Computed values

GGA-PBEsol gives As1 Cd2 P1 Pt10 in I4/mmm (remark: doubtful: it includes the strain energy of another functional's geometry) a mixing enthalpy with respect to P4/mmm Pt5CdAs and P4/mmm Pt5CdP of 5.717 meV/atom.
r2SCAN meta-GGA gives the (110) face of Al1 N2 Sc1 in P4/mmm (12.8 Å thick film) a VBM depth below vacuum of 3.7 eV.
GGA-PBE predicts that a neutral N vacancy (next to 1 In and 5 Sc) in Sc2InN3 in I4/mmm (30-atom cell, from the pure elements) has a ΔEf of 2.8 eV.
GGA-PBEsol predicts that N substituting for C (site 5 of 5) in SiC in P3m1 (1 in 20) has a theoretical largest gap near EF of 1.496 eV and a theoretical ε(lowest unoccupied) − ε(highest occupied) of 0.000 eV. As measured, undoped SiC (4H, P63mc) has a band gap of 3.23 eV (indirect).
DFT-LDA gives an As-for-Si substitution (As_Si) (next to 1 C) in C1 Si3 in P3m1 (1-in-27 replacement) (remark: doubtful: it includes the strain energy of another functional's geometry) a ΔE_sub of 0.9 eV.
GGA-PBEsol gives the (11-20) surface of InGaAl2N4 in P3m1 (8.1 Å film) an E_vac − E_CBM of 4.2 eV.
WC gives a neutral O interstitial in BaMnO3 in Pm-3m (40-atom cell) a total spin moment ms of the cell of 0.003 μ_B and a largest on-site spin moment of 2.458 μ_B.
GGA-PBEsol predicts that W substituting for Ta in Li5TaO5 in C2/m (1 in 6) (remark: doubtful) has a largest on-site spin moment of 0.339 μ_B.